DFT results

A surface Ru atom (bonded to 9 Ru, and to 2 C of the adsorbate; 0.1 Å above the adsorbate-free surface's top heavy atom) beside intact adsorbed acetylacetone (enol) on bare Ru(0001) slab (adsorbate coverage of 0.99 per nm²) was studied in RPBE ΔSCF on r2SCAN+rVV10 geometries (remark: its lab check passed, but had no case like this), where its Fermi-referenced Ru 3d5/2 XPS binding energy calibrated to a single measured peak equals 279.73 eV and its ruthenium 3d5/2 core-electron binding energy shift (ΔCEBE) from the same level in the substrate equals -0.27 eV.